r²SCAN run on PtScP in Pnma finished: elastic constant (C44) = 84.2 GPa, elastic constant (C55) = 80.8 GPa, elastic constant (C66) = 75.9 GPa
HSE run on HgPdBr6 in C2/m finished: computed least direct gap = 1.32 eV, computed band gap with spin-orbit coupling = 1.10 eV, computed least direct gap with spin-orbit coupling = 1.22 eV
r²SCAN run on CoFeHf₄P₂ in Pm finished: shear modulus = 94.4 GPa, Young's modulus = 238 GPa, Poisson ratio = 0.26, density = 11.4 g/cm³, hydrostatic bulk modulus = 164 GPa, universal anisotropy index = 0.36
r2SCAN shifted to the HSE06 gap run on Cu₅BiS₄ in Pmmn finished: computed onset above band gap = 0.17 eV, onset of direct absorption at 10 per μm = 1.00 eV, direct absorption at 589 nm = 32 per μm, efficiency of an ideal solar cell 0.5 μm thick by direct absorption = 15.6 %